Calculated properties

With DFT-PBEsol, we obtain for BaMgZnGa₂ (space group I4̄m2, #119) a density of states within about 0.2 eV of the Fermi level of 0.445 states/eV per atom.